optB88-vdW//rev-vdW-DF2 predicts that scission of surface-bound CH$_3$NH$_2$ into surface-bound CH$_3$ and NH$_2$ on Ru(10$\bar{1}$1) (remark: the same calculation in rev-vdW-DF2 missed its lab check) has an activation energy from the adsorbed reactant of 1.67 eV and a transition-state level on the energy profile, with the gas-phase reactant as zero of 0.23 eV.